Computed values

With PBEsol, we obtain for CsTl2NbTe4 (space group I-42m) an E$_{form}$ of -0.43 eV/atom. With LDA, we obtain for a sheet of MoSn4S10 (space group C2/m) (1 layer) a DOS within ~0.2 eV of E$_F$ of 0.344 states/eV per atom, a spin polarisation in the vicinity of the Fermi level of 27.81 % and a largest on-site spin moment of 0.725 Bohr magnetons.